DFT results

quartz (SiO$_2$) [P3$_2$21], substitutional C on the O site paired with substitutional P on the Si site, N↑ − N↓ equivalent to 0 μB at q = +3 and 1 μB at q = +2 by DD-r2SCAN (remark: one charge is never the lowest (negative U); the pair isn't bound at some charges; an unsure charge correction; one vibration describes it poorly; such values missed their lab check) -> Huang Rhys factor (charge +3, from the geometry of charge +2) 110, effective phonon energy (charge +3, along the +3/+2 configuration coordinate) 17 meV, Huang Rhys factor (charge +2, from the geometry of charge +3) 56, effective phonon energy (charge +2, along the +3/+2 configuration coordinate) 49 meV, emission width at 0 K (electron capture at charge +3) 0.52 eV, emission width at 0 K (hole capture at charge +2) 0.56 eV
amorphous In-Ga-Zn oxide (In:Ga:Zn = 1:2:1), In atom (with a share of the trapped electrons; neighbours O at 2.18, 2.20, 2.30 and 2.38 Å; nearest metal Ga at 2.70 Å; 1.98 Å from the defect) at an O vacancy (charge 0; the missing O was bonded to 1 In and 3 Ga; nearest metals Ga at 1.4 Å, In at 2.0 Å, Ga at 2.3 Å, Ga at 2.6 Å and Ga at 3.5 Å) by LAK on r2SCAN geometries (remark: such values missed their lab check, which had only other elements; a learned potential made the glass) -> quadrupole coupling C_Q of ¹¹⁵In -273 MHz, field-gradient asymmetry η 0.84